Calculated properties

*CHCCHCHCHO + *O → *CHCCHCHCO + *OH on Mo(110) / RPBE//rev-vdW-DF2 / ΔE‡ from the separately adsorbed reactants 1.45 eV
*CH2CNC + *O → *CHCNC + *OH on Ru(10-15) / optB88-vdW//rev-vdW-DF2 (remark: the same calculation in rev-vdW-DF2 missed its lab check) / ΔE‡ from the separately adsorbed reactants 2.10 eV